Calculated properties

BH(ads) → B(ads) + H(ads) on Rh(111) at 13.9 nm⁻² F precoverage, 1.01 nm² cell
functional: optB88-vdW//rev-vdW-DF2
remark: the same calculation in rev-vdW-DF2 missed its lab check on clean surfaces' barriers; an adsorbed atom has sunk below the surface; only an estimate, as no saddle converged
reverse activation barrier from the separately adsorbed products: 0.44 eV

aqueous [Co(NH3)6]²⁺, octahedral, quartet
functional: B3LYP-D4/C-PCM with no outer waters
Co–N(ammine) bond distance: 2.204 Å

wurtzite-type GaN containing Hf at 18.8% of cation sites and charge-balancing cation vacancies at 6.25% of cation sites, stress-free, one quasi-random Ga36Hf9N48 cell, single domain
functional: hybrid DFT (HSE06)
remark: not checked against measurements; functionals disagree widely
e33: 1.01 C m⁻²

otherwise H-saturated Si(001)(2×1), reaction SiHCl3(g) → SiHCl2* + Cl* (dissociative adsorption; SiHCl2 goes to the C atom and Cl to the Si atom) at the two atoms of one dimer (bare Si and bare C), 2.36 nm² cell
functional: transition-state theory on r2SCAN+rVV10
remark: this method missed its lab check on barriers
lg(k/s⁻¹), adsorbed state → TS, at 800 °C: 10.8
lg(k/s⁻¹), adsorbed state → TS, at 1000 °C: 11.0

amorphous 5:1:6 indium-gallium-zinc oxide, In atom (bonded to 5 O; 3.94 Å from the defect) at interstitial H (charge -1; as H on metal; nearest metals Zn at 1.7 Å, In at 2.0 Å, In at 2.8 Å, In at 3.0 Å and Zn at 3.1 Å)
functional: HSE06 on r2SCAN geometries
remark: such values missed their lab check, which had only other elements; a learned potential made the glass; usually not the lowest form at this charge
¹¹⁵In quadrupolar coupling constant C_Q: -159 MHz

gas-phase dissociative ionization e⁻ + InMe(CF3) → In(CF3) + CH3⁺ + 2 e⁻
functional: r2SCAN-D4//ωB97X-D3(BJ)
remark: not checked against measurements
thermochemical threshold at 0 K: 11.11 eV

amorphous 1:3:2 indium-gallium-zinc oxide, random atom, defect-free
functional: r2SCAN ΔSCF
remark: not checked against measurements; a learned potential made the glass
ΔBE(O 1s) relative to the O mean in the defect-free film (max of 48 sites): 0.94 eV
1σ spread of the O 1s core-level binding-energy shift over 48 sites: 0.42 eV
O 1s core-level binding energy shift relative to the O average in the defect-free film, averaged over the 12 sites bonded to 2 Ga and 1 Zn: 0.19 eV
average O 1s binding energy shift of the 6 O atoms coordinated by 3 Ga, with respect to the O average in the defect-free film: 0.45 eV
O 1s core-level binding energy shift relative to the O average in the defect-free film, averaged over the 3 sites bonded to 2 In and 1 Ga: -0.52 eV
O 1s core-level binding energy shift relative to the O average in the defect-free film, averaged over the 6 sites bonded to 1 In and 2 Ga: 0.11 eV

bare Ge(100) in the p(2×2) buckled-dimer reconstruction, I atom (bonded to Ge of the surface) of reacted SiH2I2 (split into H2ISi (on Ge) and I (on Ge)), coverage 0.78 per nm²
functional: r2SCAN ΔSCF on r2SCAN+rVV10 geometries
remark: its lab check passed, but had no case like this; other products may be lower
BE(I 3d5/2) relative to E_vac of the surface prior to adsorption (single-line experimental calibration): 624.06 eV

Al(CH3CH(CH2)CH3)Br2(ad) → AlBr2(ad) + CH3CH(CH2)CH3(ad) on γ-TiAl(110) (Al termination)
functional: rev-vdW-DF2
remark: the saddle has no imaginary mode on a rigid slab
Al–C distance in the transition state, breaking bond: 2.55 Å
total net Bader charge of the adsorbed species in the TS geometry: -1.43 e
E_ZPE(TS) − E_ZPE(IS): 0.00 eV

SiHF2(a) → SiF2(a) + H(a) on CoSi2(110)-Co/Si
functional: RPBE//rev-vdW-DF2
forward activation barrier from the adsorbed reactant: 0.12 eV

the aqueous equilibrium [Cu(H2O)4]⁺ + C2F3O2⁻ ⇌ [Cu(C2F3O2)(H2O)3] + H2O, ligand, in any protonation state: trifluoroacetate
functional: PBE0-D3(BJ)/SMD//B3LYP-D4 with no outer waters
remark: the same calculation in ωB97M-V/SMD missed its lab check; the method's mean absolute error on like measurements is 8.8 log units
log10 K_assoc at T = 25 °C: 1.3

polar o-HfO2 with 12.5% of the cations replaced by Al and 3.12% of the O sites left vacant as compensation, (001) film at -2% biaxial strain, one quasi-random Hf28Al4O62 cell, single domain, axis 1 the long one and 3 along the polarization as counted from fluorite
functional: DFT (PBEsol)
remark: not checked against measurements; a more distorted form of the stress-free polar phase is lower
out-of-plane d33,f of a substrate-clamped film: -4.69 pm/V

reconstructed fluorinated rutile TiO2(110) surface bearing both bridging and terminal F, with 7.0 HF adsorbed per nm², removal of one surface atom as H2O(g), 1.15 nm² cell
functional: r2SCAN+rVV10
remark: not checked against measurements; a rebuilt layer, which a real surface needn't reach; an upper bound; sensitive to the slab's thickness
ΔE_removal at the most favorable site found, with any ligands drawn from the surface: 1.34 eV

decomposition of adsorbed SiH2OH to adsorbed SiH2 and adsorbed OH on the Ru(0001) surface
functional: RPBE//rev-vdW-DF2
remark: a bond is so stretched that an adsorbate may be little more than its pieces; the barrier may be far too high, as the path may not begin at the reactant's lowest pose
forward activation barrier from the adsorbed reactant: 1.34 eV

reaction Pt(acac)2(g) + 3 SiH2I2(g) → PtSi(s) + 2 CH3C(O)CHCCH2(g) + 2 SiI2(g) + H2(g) + 2 H2O(g) + 2 HI(g), acac: acetylacetonate
functional: ωB97M-V with measured sublimation enthalpies and rev-vdW-DF2's formation energy of the solid
remark: this method missed its lab check
ΔH(298 K) of reaction: 4.16 eV

electron-impact ion-pair formation from gas-phase GaOCl giving GaCl⁺ and O⁻
functional: B2GP-PLYP-D3(BJ)//ωB97X-D3(BJ)
remark: not checked against measurements
thermochemical threshold at 0 K: 11.61 eV

clean W(110) vs. a-Si3N4, σ(NH2) = 4.3 nm⁻², σ(NH) = 4.3 nm⁻², initial uptake of Mo(CO)6 after the inhibitor butyltrihydroxysilane (100 Pa; a layer with a one-molecule gap in each cell wherever it stays), precursor at 10 Pa
functional: transition-state theory on r2SCAN+rVV10 (no better than guessing on published processes)
remark: this method missed its lab check on sticking probabilities; first steps on ideal surfaces, not a film's selectivity; one patch of a glass that a learned potential made; the limits are for a further step that takes 1 s or no time; the slab has a lower form; this approach missed its lab check on selectivity; uptake on Si3N4 may be too high; uptake on W(110) is rough
lower estimate of log10 of the relative uptake rate, W(110) vs. Si3N4, at T = 150 °C: -10.5
lower estimate of log10 of the relative uptake rate, W(110) vs. Si3N4, at T = 250 °C: -11.3
lower estimate of log10 of the relative uptake rate, W(110) vs. Si3N4, at T = 350 °C: -11.9
upper bound for the uptake rate on W(110) relative to that on Si3N4, as log10, at 150 °C: -6.3
upper bound for the uptake rate on W(110) relative to that on Si3N4, as log10, at 250 °C: -5.4
upper bound for the uptake rate on W(110) relative to that on Si3N4, as log10, at 350 °C: -4.8

amorphous SiO2 with 4.1 OH per nm², band of the antisymmetric C-H stretch of CH2 bonded to C and N (mixed with the symmetric C-H stretch of CH3 bonded to C; 2 modes per cell) at the reacting site after the step O-H* + O-Hf(NEtMe)3* → (O)2Hf(NEtMe)2* + HNEtMe (earlier: Hf(NEtMe)4 binds at O-H and loses NEtMe as HNEtMe), 1.5 nm² cell
functional: rev-vdW-DF2
remark: one small patch, and a learned potential made the glass; the product may have lower forms
mean length of the bonds involved in the stretch: 1.107 Å

underdense amorphous InGaZnO4 of density 5.53 g/cm³, H atom (of a hydroxyl; nearest O at 0.989 and 1.68 Å; its O has Ga at 1.91 Å (which has 4 O), In at 2.08 Å (5 O)) at interstitial H (charge +1; as a hydroxyl; nearest metals Ga at 2.4 Å, Ga at 2.5 Å, In at 2.7 Å, Ga at 2.8 Å and In at 3.5 Å)
functional: DFT (r2SCAN)
remark: such values missed their lab check, which had only other elements; a learned potential made the glass
C_Q(²H): 0.215 MHz
η (EFG): 0.11

hexagonal La2O3 (P-3m1), O-site Cl, on the 1a site with 6 La + 6 O neighbours at a mean 2.94 Å
functional: hybrid DFT (HSE06)
remark: r2SCAN misplaces the host's 4f levels; a less sure level; may be too shallow; the host's gap may be too narrow; this method missed its lab check
(+1/0) defect level above the top of the valence band: 4.85 eV
(+1/0) defect level below the bottom of the conduction band: 0.43 eV

isolated neutral La–Au diatomic system, lowest electronic state found, spin-unrestricted
functional: scalar-relativistic PBE0
remark: unlike r2SCAN's
N_α − N_β at R = 0.8 Å: 4

amorphous InGaO_x (In/Ga = 1/2), In atom (with a share of the trapped electrons; neighbours O at 2.14, 2.24, 2.37, 2.41 and 2.47 Å; nearest metal In at 2.72 Å; 2.52 Å from the defect) at an O vacancy holding one H (charge -1; as H on metal; the missing O was bonded to 2 In and 2 Ga; nearest metals Ga at 1.9 Å, Ga at 2.4 Å, In at 2.5 Å, In at 2.6 Å and In at 2.7 Å)
functional: LAK ΔSCF on r2SCAN geometries
remark: not checked against measurements; a learned potential made the glass; metals trap two of the electrons, and in HSE06 such forms are almost never as stable as charge +1; without the cell's charged background, about 0.2 eV higher per unit of positive charge
XPS chemical shift ΔE_b of the In 3d level relative to its mean in the defect-free film: 0.08 eV

wurtzite AlN (P63mc), interstitial N, charge +1, spin 1, about Cs symmetry, nucleus: Al with 4 N at 1.87 to 1.90 Å, 4.46 Å from the atom with the most spin, mean of 2 alike
functional: hybrid DFT (HSE06)
remark: the isotropic part lacks core polarization
²⁷Al principal hyperfine constant A_ii (smallest in magnitude): 2.39 MHz
principal ²⁷Al hyperfine coupling of second-largest magnitude: 2.46 MHz
²⁷Al principal hyperfine constant A_ii (largest in magnitude): 3.94 MHz

hydrogen-covered (100) face of Si0.5Ge0.5 (2×1 phase, one H bound to each dimer atom), cell's unreacted Ge-H bonds (2, held in place) around the step Si-H* + Hf(NMe2)4 → Si-Hf(NMe2)3* + HNMe2, 1.2 nm² cell
functional: PBEsol Born charges
remark: not checked against measurements; one random arrangement of the alloy; rough, from few k-points
total stretching-mode intensity I_IR before the reaction step (surface-normal field): 49 km/mol